Computed values

| formula | symmetry | case | functional | remark | result |
|---|---|---|---|---|---|
| TiN | Fm-3m | Sn on Ti's site, rich limits set by the pure elements or spontaneous vacancies, ignoring other compounds | RPBE on r²SCAN geometries | not checked against measurements | solution energy (Ti-rich, Sn from bulk Sn) 5.63 eV; solution energy (N-rich, Sn from bulk Sn) 3.86 eV |
| GaAs | F-43m | B on Ga's site at the Ga core of the Lomer edge dislocation, Burgers vector 1/2⟨110⟩, line along ⟨110⟩, glide plane (001), core structure: 5/7 ring, one defect per 16.0 Å of line | r²SCAN | this method missed its lab check in Si; the crystal between the cell's cores is strongly sheared | binding energy to the dislocation (positive if they attract, Fermi level 0.24 eV above the valence band) 1.09 eV; binding energy to the dislocation (positive if they attract, Fermi level 0.37 eV above the valence band) 1.09 eV |